First-principles data

| Crystal | Space group | Functional | Result |
|---|---|---|---|
| L21 InCo2Cr | - | GGA-PBEsol | near-Fermi-level density of states (DOS, window half-width ≈ 0.4 eV) 1.171 states/eV per atom; spin polarization ratio near the Fermi energy 65.69 %; maximum spin magnetic moment on a single atom 1.764 μ_B; E_MCA (positive: easy axis, negative: easy plane) 0.000 meV atom⁻¹; magnetocrystalline anisotropy energy density (positive for an easy axis) 0.000 MJ/m³; orbital magnetic moment μL of the most magnetic species 0.004 μ_B |
| NiTa2ZrSi4 | Pm | LDA | near-Fermi-level density of states (DOS, window half-width ≈ 0.4 eV) 0.377 states/eV per atom |